{"formula": "the reaction Ir(EtCp)(chd)* → Ir(cyclo[C(CHCH3)CHCHCHCH])(chd)* + H* on Ir(111) precovered with 3.7 NH per nm²", "case": "1.61 nm² cell, chd: 1,3-cyclohexadiene", "xc": "RPBE//rev-vdW-DF2", "remark": "the layer has a lower arrangement that the search missed; the search may have missed a lower arrangement of the layer; any barrier to entering the layer is left out", "TS energy vs. gas-phase reactant [eV]": 2.10}
{"formula": "reaction Zn(C2H5)2* → Zn(C2H5)* + C2H5* on Mo(110) precovered with 2.3 acac per nm²", "case": "1.75 nm² cell, acac: acetylacetonate", "xc": "optB88-vdW//rev-vdW-DF2", "remark": "the same calculation in rev-vdW-DF2 missed its lab check on clean surfaces' barriers; the layer has a lower arrangement that the search missed", "TS energy vs. gas-phase reactant [eV]": -1.09}
{"formula": "splitting of (CH3)2NNH2* into N(CH3)2* and NH2* on the (0001) face of ruthenium with preadsorbed fluorine at 11.8 × 10¹⁴ cm⁻²", "case": "surface cell area 1.02 nm²", "xc": "optB88-vdW//rev-vdW-DF2", "remark": "the same calculation in rev-vdW-DF2 missed its lab check on clean surfaces' barriers; the barrier may be too high, as the path starts above the reactants' lowest state; any barrier to entering the layer is left out", "TS energy vs. gas-phase reactant [eV]": -0.63}